DFT results

When Cd<sub>6</sub>SeS<sub>3</sub>Te<sub>2</sub> (C2) (under +2.4% shear between [100] and [010]) is calculated with CAM-B3LYP, the theoretical min. direct gap is 4.071 eV.